compound	space group	case	functional	calculated VBM–CBM gap [eV]	experiment
layered LiCrO2	R-3m	spins alternating (10-11) planes	PBE0	5.5	-
SnPdU	P6/mmm	-	r2SCAN meta-GGA	0.0	SnPdU (GaGeLi type, P63mc): band gap 0 eV (a metal, no gap)
CH6F6N3As	R-3m	at 4.5 GPa	HSE06+D3(BJ)	5.2	-
Ni6HfGe6	P6/mmm	-	HSE12s+SOC	0.0	-